formula	symmetry	functional	formation energy per atom [eV per atom]
Cs2RbHfF7	P4/mbm	r²SCAN	-3.53
Rb2YbZnF6	#225	r²SCAN	-3.20
LaInO3	#161	r²SCAN	-2.77
SnAs2Te4	#166	r2SCAN+rVV10	-0.06
La2Yb7As6	#148	PBE	-1.11
CaFe2S4	#15	r²SCAN	-1.01
TlCuHfSe3	Cmcm	r2SCAN+rVV10	-0.99
La2SnTe3	#115	HSEsol	-1.53
spinel Tm2MgS4	-	PBE	-1.92
MnFe2SiO6	#2	PBE	-1.73
CaCu2S2	#160	HSE06	-1.00
Cs3Pr2Te5	Pmm2	PBE	-1.29
Ca3Fe2O5	C2	r2SCAN+U	-2.52
Pr4Mn3GeO12	#2	r2SCAN+U	-2.93
SrSbI	#129	r²SCAN	-1.40
epsilon-Lu2S3	-	r2SCANh	-2.36